DFT results

compound	system	method	remark	core-level Co 2p3/2 binding-energy shift (relative to the substrate's own line) [eV]
bare Co(0001) surface	surface Co atom (bonded to 9 Co, and to Si of the adsorbate; level with the adsorbate-free surface's top heavy atom; one of 3 alike) beside the adsorbed product of the step SiHMe3 → SiMe3* + H*, coverage 1.19 per nm²	RPBE ΔSCF on r2SCAN+rVV10 geometries	its lab check passed, but had no case like this; the product may have lower forms; about the mean of a spin-split line	-0.12